Calculated properties

DFT (r2SCAN) gives vanadium (V, which isn't a vacancy) on Y's site in cubic Y2O3 [Ia-3] (on the Y site with 6 O neighbours at a mean 2.28 Å, net spin 1 μB at charge +3 and 0 μB at charge +2) (remark: one charge would lose its carrier to a band; from an extrapolated curve; such values missed their lab check) an E(q = +3, Req of q = +2) − E(q = +3, Req of q = +3) of 1.05 eV and a Huang–Rhys factor S for relaxation in charge state +3 from the geometry of charge state +2 of 34.
RPBE//r²SCAN+rVV10 predicts that the reaction CH2* → CH* + H* (decomposition of an adsorbed fragment; the group's H moves to a surface Si atom that is two bonds from its site) bridging the two atoms of one dimer (Si and Si) on otherwise clean Si0.5Ge0.5(001)-(2×1) coherently strained to Si (−2.0% strain) (2.36 nm² surface cell) (remark: not checked against measurements; one random arrangement of the alloy) has a reaction energy ΔE of 0.57 eV and a reaction energy to the product at the most stable site found of 0.54 eV.
DFT (r2SCAN) predicts that an H atom (neighbours In at 1.76 Å (which has 5 O), In at 1.94 Å (4 O), In at 2.14 Å (6 O); nearest O at 2.22 and 2.47 Å) at interstitial H (charge -1; as H on metal; nearest metals In at 1.8 Å, In at 1.9 Å, In at 2.1 Å, Zn at 3.1 Å and In at 3.4 Å) in amorphous In-Zn oxide (In:Zn = 5:1) (remark: such values missed their lab check, which had only other elements; a learned potential made the glass; the structure isn't a minimum in HSE06; usually not the lowest form at this charge) has a ²H quadrupole coupling constant C_Q of 0.067 MHz and a quadrupole asymmetry parameter η of 0.56.
ωB97M-V/C-PCM//B3LYP-D4 gives H3O⁺-assisted hydrolysis of Si(CH3)(OH)2–OSiH3 (a cluster mimicking low-k organosilica) at the Si–O bond in water (microsolvated by 4 extra waters, 1 mol/L etchant, associative route) (remark: this method missed its lab check; in ωB97M-V/SMD it lies below a neighboring minimum, so is no barrier from that side; probably too high, as the hydronium must stay beside the bond) a ΔG_TS1 vs. isolated reactants (Si–O bond making plus 2 H transfers, T = 25 °C) of 77.6 kJ/mol.